Calculated properties

## FLuO3Se (space group #11)
DFT-HSE06 results
mean atomic volume: 16.1 Å³ per atom

## Ra4CaHf5O15 (space group R-3m), (12-35) surface
DFT-r2SCAN results
surface formation energy: 1.44 J/m²

## CrSi2-type Ge2Nb
revTPSS results
mass per unit volume: 8.32 g/cc
Fermi-level density of states: 0.50 per eV per atom
measured: density 8.2 g/cm³ (CrSi2 type, x-ray density)

## half-Heusler BiCePd, (100) slab
DFT-r2SCAN results
remark: on (100), next to Ce and Pd
H2S dissociated-state energy with the fragments next to each other (r2SCAN meta-GGA): -0.95 eV

## Ag2C2O6Zn (space group #148)
DFT-r2SCAN results
elastic shear modulus: 20 GPa
Young modulus: 57 GPa

## δ′-NNb (space group #194), F_i
DFT-r2SCAN results
binding energy of a single interstitial F atom: -1.09 eV
volume change on inserting one F atom: 11.1 Å3
Δμ_tot of the cell upon incorporation of a single F atom: 0.00 Bohr magnetons

## AgSnTm (space group #186)
r2SCAN+rVV10 results
elastic shear modulus: 48 GPa
Young modulus: 121 GPa

## Mg7CrTa16O48 (space group Fmmm)
DFT-PBEsol results
largest atom-resolved magnetic moment: 2.66 Bohr magnetons
Js: 0.06 T
absolute value of the spin polarization at EF: 66 %
magnetic energy difference ΔE = E_other − EFM (lowest-energy other order): 4 meV per magnetic atom